DFT results

AlB5N6 (Cm, monoclinic); rVV10; theoretical widest gap near the Fermi level: 2.323 eV; theoretical gap between filled and empty levels: 2.323 eV
L11 PdPt(11-20) surface (R-3m, rhombohedral), 7.0 Å film; PBE; surface energy: 1.73 J/m²
KO3Br(11-20) surface (R3m, rhombohedral), 8.9 Å film; PBEsol; ionization energy: 6.59 eV
Bi2Li9Sb (Immm, orthorhombic); r2SCAN+D3(BJ); volume: 17.6 Å³ per atom
elemental silver (Ag) (R-3m, rhombohedral), (0001) facet, 21.8 Å film; PBE; density of states within about 0.2 eV of the Fermi level: 0.304 states/eV per atom
CsRbTiF6 (P3m1), (11-20) surface, 6.0 Å film; PBEsol; electron affinity: 2.59 eV
Al2ScN3 (Cmc2_1, orthorhombic); PBEsol (remark: doubtful: the cell and its end members may not have kept one structure); energy of mixing from AlN and ScN in the P63mc structure: 82.10 meV/atom
disodium peroxide (NaO) (P-62m, hexagonal), neutral Na vacancy defect (site 1 of 2), 36-atom cell; PBE; net spin moment of the cell: 0.999 μB; largest spin moment on one atom: 0.128 μB